## Hf4N3 [I4/mmm]
PBEsol results
300 K lattice-scattering resistivity in the basal plane: 34.83 uOhm cm
phonon contribution to the c-axis resistivity at 300 K: 30.64 uOhm cm
λ_e-ph: 0.580
300 K electron mean free path: 4.965 nm

## Ni₃Ru₃MoTi [#99]
r2SCAN results
300 K lattice-scattering resistivity in the basal plane: 22.69 uOhm cm
phonon contribution to the c-axis resistivity at 300 K: 28.24 uOhm cm
300 K electron mean free path: 5.178 nm

## AlRu₃Ti₄ [#123]
r2SCAN results
300 K lattice-scattering resistivity in the basal plane: 54.23 uOhm cm
phonon contribution to the c-axis resistivity at 300 K: 82.39 uOhm cm
λ_e-ph: 0.435
300 K electron mean free path: 5.425 nm

## TiN [#160]
r2SCAN results
remark: doubtful
300 K lattice-scattering resistivity in the basal plane: 43.50 uOhm cm
phonon contribution to the c-axis resistivity at 300 K: 69.24 uOhm cm
λ_e-ph: 0.189
300 K electron mean free path: 9.708 nm
experiment: TiN (Fm-3m): resistivity 25 μΩ cm (bulk)

## BaCa4Mg [P4/mmm]
r2SCAN results
300 K lattice-scattering resistivity in the basal plane: 34.41 uOhm cm
phonon contribution to the c-axis resistivity at 300 K: 47.45 uOhm cm
λ_e-ph: 0.327
300 K electron mean free path: 6.610 nm

## Hf2Zn [I4/mmm]
PBEsol results
300 K lattice-scattering resistivity in the basal plane: 27.56 uOhm cm
phonon contribution to the c-axis resistivity at 300 K: 47.23 uOhm cm
λ_e-ph: 0.477
300 K electron mean free path: 4.146 nm

## Ir3Rh [P4/mmm]
PBEsol results
300 K lattice-scattering resistivity in the basal plane: 5.047 uOhm cm
phonon contribution to the c-axis resistivity at 300 K: 5.459 uOhm cm
λ_e-ph: 0.386
300 K electron mean free path: 8.326 nm

## Ti₃Zr₃Ge₂P [#189]
PBEsol results
remark: doubtful
300 K lattice-scattering resistivity in the basal plane: 114.0 uOhm cm
phonon contribution to the c-axis resistivity at 300 K: 19.32 uOhm cm
λ_e-ph: 0.145
300 K electron mean free path: 9.308 nm

## La₂Mg₃Ca [#123]
r2SCAN results
300 K lattice-scattering resistivity in the basal plane: 62.78 uOhm cm
phonon contribution to the c-axis resistivity at 300 K: 56.31 uOhm cm
λ_e-ph: 0.355
300 K electron mean free path: 4.583 nm

## La₂SbSe [#166], constrained to the La₂AsSe lattice
PBEsol results
300 K lattice-scattering resistivity in the basal plane: 24.42 uOhm cm
phonon contribution to the c-axis resistivity at 300 K: 21.68 uOhm cm
λ_e-ph: 0.267
300 K electron mean free path: 9.024 nm

## RhSrGe₂Si [#107]
r2SCAN results
300 K lattice-scattering resistivity in the basal plane: 28.32 uOhm cm
phonon contribution to the c-axis resistivity at 300 K: 20.70 uOhm cm
λ_e-ph: 0.466
300 K electron mean free path: 7.686 nm

## Au₂LaSi₂ [#139]
PBEsol results
300 K lattice-scattering resistivity in the basal plane: 19.11 uOhm cm
phonon contribution to the c-axis resistivity at 300 K: 31.05 uOhm cm
λ_e-ph: 0.508
300 K electron mean free path: 7.335 nm